When hexagonal WMoSe₄ (space group P-6m2) is calculated with rSCAN (remark: doubtful: it includes the strain energy of another functional's geometry), the heat of formation is -0.70 eV/atom.
We ran optB88-vdW on orthorhombic NbW₃Se₈ (space group Imm2) (remark: doubtful: it includes the strain energy of another functional's geometry) and found that its heat of formation is -0.59 eV/atom.
We ran r2SCAN on Cu2SSe (space group P3m1) (remark: doubtful: it includes the strain energy of another functional's geometry) and found that its heat of formation is -0.25 eV/atom.
When InScO3 (space group R3m) is calculated with MACE-MPA-0 (machine-learned potential), the heat of formation is -2.24 eV/atom.
We ran PBE on rhombohedral Mo₂CSi (space group R-3m) and found that its heat of formation is -0.11 eV/atom.
When rhombohedral TlAlPAs (space group R3m) is calculated with PBEsol (remark: doubtful: it includes the strain energy of another functional's geometry), the heat of formation is -0.11 eV/atom.
We ran PBEsol on PdSe (space group P63/mmc) and found that its heat of formation is -0.29 eV/atom.
We ran PBEsol on trigonal Hg₆S₅Se (space group P-3m1) and found that its heat of formation is -0.06 eV/atom.
When orthorhombic CsPbF₃ (space group Amm2) is calculated with PBE, the heat of formation is -2.53 eV/atom.
We ran PBEsol on rhombohedral ZnIn₅ (space group R32) and found that its heat of formation is 0.08 eV/atom.
We ran PBE on rhombohedral Sc₂GaAlO₆ (space group R3) and found that its heat of formation is -2.91 eV/atom.
When In4PAs2Sb (space group R3m) is calculated with LDA, the heat of formation is -0.16 eV/atom.
We ran PBE on tetragonal Y₂O₂Te (space group I4/mmm) and found that its heat of formation is -2.98 eV/atom.
When cubic In₃Ga (space group Fm-3m) is calculated with PBE, the heat of formation is 0.04 eV/atom.
We ran PET-MAD-S 1.6 (machine-learned potential) on In4AlN2Sb3 (space group R3m) and found that its heat of formation is 0.14 eV/atom.
When rock salt VC is calculated with RPBE, the heat of formation is -0.49 eV/atom. Experiment gives it a formation enthalpy of -100.9 kJ/mol, or -0.5229 eV/atom (NaCl type).